Simulation summary

BaPt4In in F-43m was studied in HSEsol (remark: doubtful), where its electronic density of states near the Fermi level (within about 0.4 eV) equals 0.272 states/eV per atom.